Simulation summary

Task: estimate the PET-OMat-S (machine-learned potential) result for monoclinic ZrO₂ (+4.5% shear strain between [100] and [010]).
Answer: energy relative to the unstrained cell 8.630 meV/atom and shear stress 5.043 GPa

Q: What does r2SCAN+D3(BJ) give for C₈H₆S₂ (P2₁/c, No. 14) (+1.5% uniaxial strain along [001])?
A: The energy relative to the unstrained cell is 0.043 meV/atom and the uniaxial stress, positive in tension is 0.069 GPa.